With r2SCAN meta-GGA, we obtain for Ca2La2Pt3 in No. 166 an interband ε2 (3 eV) of 11 and an interband ε2 (5 eV) of 8.5.
Calculations on Ba2AgSb3 in No. 69 with r2SCAN+rVV10 yield an interband ε2 (0.5 eV) of 13, an interband ε2 (0.75 eV) of 15, an interband ε2 (1 eV) of 12, an interband ε2 (1.25 eV) of 11, an interband ε2 (1.5 eV) of 11 and an interband ε2 (2 eV) of 13.